Simulation summary

Calculations on BaPt3 (R-3m) with DFT (r2SCAN) yield an average atomic basin volume of barium from Bader analysis of 28.0 Å³ and an average atomic basin volume of platinum from Bader analysis of 23.5 Å³. With DFT (r2SCAN), we obtain for Cd(SO2)2(AsF6)2 (Fdd2) an average atomic basin volume of cadmium from Bader analysis of 14.1 Å³, an average atomic basin volume of arsenic from Bader analysis of 5.0 Å³, an average atomic basin volume of sulfur from Bader analysis of 13.5 Å³, an average atomic basin volume of oxygen from Bader analysis of 16.0 Å³ and an average atomic basin volume of fluorine from Bader analysis of 14.2 Å³.